Calculated properties

compound; space group; theory; enthalpy of formation [eV per atom]
Fe4Rh3Pt; Pmma; r²SCAN; -0.22
C5H9NO3S; P-1; r2SCAN+rVV10; -0.31
Y2MgAl3; P6_3/mmc; r²SCAN; -0.45
CrRh2Pt; I-4m2; r²SCAN; -0.20
CsK2HgF6; P2_1/c; r²SCAN; -2.32
C8H10O4; P-1; r2SCAN+rVV10; -0.38
Mg4Al3; P6_3/m; r²SCAN; 0.04
Ti2FeRh2CuAl2; P-4m2; r²SCAN; -0.70
HoMnB4; Pbam; r²SCAN; -0.69
Yb2Cu2In; P4/mbm; r²SCAN; -0.36
Co3CdN; Pm-3m; r²SCAN; 0.07
BiIn2Se4I; Pnma; r2SCAN+rVV10; -0.61